We ran vdW-DF on Pb3TaSn2O9 (P-3m1) and found that its density of states within about 0.4 eV of the Fermi level is 0.241 states/eV per atom. We ran r2SCAN on Nb3Mo13 (Amm2) and found that its density of states within about 0.4 eV of the Fermi level is 0.527 states/eV per atom. We ran LDA on MnFe5Al6 (P4/mmm) (+1.12% shear strain between [110] and [001]) and found that its density of states within about 0.4 eV of the Fermi level is 1.180 states/eV per atom, its spin polarisation near the Fermi level is -45.93 % and its largest spin moment on one atom is 1.989 μB. We ran vdW-DF3-opt2 on Au3Cd2AsO6 (C2/m) (with the lattice vectors of Ag3Cd2AsO6) and found that its density of states within about 0.4 eV of the Fermi level is 0.189 states/eV per atom.